Task: estimate the r2SCAN on HSE06 geometries result for the (V_As + Zn_Ga) complex in cubic gallium arsenide (charge +1, spin 1/2, about Cs symmetry, nucleus: As with 4 Ga at 2.45 to 2.46 Å, 6.19 Å from the atom with the most spin) (remark: this charge is never the stable one; the sign means little, as η is near 1).
Answer: CQ(⁷⁵As) -4.28 MHz